First-principles data

crystal	space group	method	result
iron palladium arsenide FePd$_5$As	P4/mmm	r2SCAN	stiffness matrix element C$_{11}$ 238 GPa; stiffness matrix element C$_{12}$ 145 GPa; stiffness matrix element C$_{13}$ 135 GPa; stiffness matrix element C$_{33}$ 241 GPa; stiffness matrix element C$_{44}$ 78.2 GPa; stiffness matrix element C$_{66}$ 87.9 GPa
Sr2InBi2	Cmc21	r2SCAN+rVV10	stiffness matrix element C$_{11}$ 76.1 GPa; stiffness matrix element C$_{12}$ 23.8 GPa; stiffness matrix element C$_{13}$ 15.9 GPa; stiffness matrix element C$_{22}$ 59.5 GPa; stiffness matrix element C$_{23}$ 14.9 GPa; stiffness matrix element C$_{33}$ 33.3 GPa
C15H22O	P21	r2SCAN+rVV10	stiffness matrix element C$_{11}$ 15.1 GPa; stiffness matrix element C$_{12}$ 8.1 GPa; stiffness matrix element C$_{13}$ 7.3 GPa; stiffness matrix element C$_{22}$ 18.8 GPa; stiffness matrix element C$_{23}$ 11.1 GPa; stiffness matrix element C$_{33}$ 24.4 GPa
Sc-Rh-Cu-Ga compound Sc$_2$RhCuGa$_4$	Amm2	r2SCAN	stiffness matrix element C$_{44}$ 45.8 GPa; stiffness matrix element C$_{55}$ 74.0 GPa; stiffness matrix element C$_{66}$ 96.8 GPa
titanium zinc gallium nitride Ti$_4$ZnGaN$_2$	P$\bar{6}$m2	r2SCAN	stiffness matrix element C$_{11}$ 320 GPa; stiffness matrix element C$_{12}$ 74.3 GPa; stiffness matrix element C$_{13}$ 98.5 GPa; stiffness matrix element C$_{33}$ 280 GPa; stiffness matrix element C$_{44}$ 114 GPa
La3AsO3	R-3	r2SCAN	stiffness matrix element C$_{11}$ 129 GPa; stiffness matrix element C$_{12}$ 64.8 GPa; stiffness matrix element C$_{13}$ 54.7 GPa; stiffness matrix element C$_{33}$ 137 GPa; stiffness matrix element C$_{44}$ 47.5 GPa; stiffness matrix element C$_{14}$ 0.7 GPa
Heusler Pd$_2$MnGe	Fm$\bar{3}$m	r2SCAN	stiffness matrix element C$_{11}$ 156 GPa; stiffness matrix element C$_{12}$ 145 GPa; stiffness matrix element C$_{44}$ 54.0 GPa
Fe-Cu-Zn compound Fe$_4$CuZn$_5$	P4/mmm	r2SCAN	stiffness matrix element C$_{11}$ 286 GPa; stiffness matrix element C$_{12}$ 24.2 GPa; stiffness matrix element C$_{13}$ 102 GPa; stiffness matrix element C$_{33}$ 191 GPa; stiffness matrix element C$_{44}$ 80.2 GPa; stiffness matrix element C$_{66}$ 11.5 GPa
palladium boride Pd$_2$B	Pnnm	r2SCAN	stiffness matrix element C$_{44}$ 55.3 GPa; stiffness matrix element C$_{55}$ 41.5 GPa; stiffness matrix element C$_{66}$ 97.6 GPa
Hf-Ti-Mo-Au compound HfTiMoAu	P4mm	r2SCAN	stiffness matrix element C$_{11}$ 253 GPa; stiffness matrix element C$_{12}$ 131 GPa; stiffness matrix element C$_{13}$ 122 GPa; stiffness matrix element C$_{33}$ 225 GPa; stiffness matrix element C$_{44}$ 40.0 GPa; stiffness matrix element C$_{66}$ 40.4 GPa
Ba-Ca-Ag-Au compound BaCaAgAu	Amm2	r2SCAN	stiffness matrix element C$_{11}$ 54.9 GPa; stiffness matrix element C$_{12}$ 28.2 GPa; stiffness matrix element C$_{13}$ 29.1 GPa; stiffness matrix element C$_{22}$ 46.4 GPa; stiffness matrix element C$_{23}$ 22.2 GPa; stiffness matrix element C$_{33}$ 48.4 GPa
Mg-In-Sn compound MgInSn$_3$	Ama2	r2SCAN	stiffness matrix element C$_{44}$ 12.4 GPa; stiffness matrix element C$_{55}$ 4.6 GPa; stiffness matrix element C$_{66}$ 12.8 GPa
strontium calcium bismuth fluoride Sr$_2$Ca$_4$Bi$_3$F$_2$	I4/mmm	r2SCAN+rVV10	stiffness matrix element C$_{11}$ 68.6 GPa; stiffness matrix element C$_{12}$ 30.2 GPa; stiffness matrix element C$_{13}$ 24.5 GPa; stiffness matrix element C$_{33}$ 84.3 GPa; stiffness matrix element C$_{44}$ 24.2 GPa; stiffness matrix element C$_{66}$ 35.1 GPa
NaCo3(HPO4)2(PO4)	C2/c	r2SCAN+U	stiffness matrix element C$_{11}$ 173 GPa; stiffness matrix element C$_{12}$ 66.6 GPa; stiffness matrix element C$_{13}$ 76.2 GPa; stiffness matrix element C$_{22}$ 207 GPa; stiffness matrix element C$_{23}$ 79.2 GPa; stiffness matrix element C$_{33}$ 194 GPa
Sr4In3Ge	Pmm2	r2SCAN	stiffness matrix element C$_{11}$ 58.7 GPa; stiffness matrix element C$_{12}$ 25.6 GPa; stiffness matrix element C$_{13}$ 20.4 GPa; stiffness matrix element C$_{22}$ 47.3 GPa; stiffness matrix element C$_{23}$ 15.5 GPa; stiffness matrix element C$_{33}$ 63.0 GPa
Ba-Rh-Pd-Au compound Ba$_6$Rh$_2$PdAu	R3	r2SCAN	stiffness matrix element C$_{11}$ 37.1 GPa; stiffness matrix element C$_{12}$ 21.2 GPa; stiffness matrix element C$_{13}$ 20.3 GPa; stiffness matrix element C$_{33}$ 32.4 GPa; stiffness matrix element C$_{44}$ 10.9 GPa; stiffness matrix element C$_{14}$ -0.8 GPa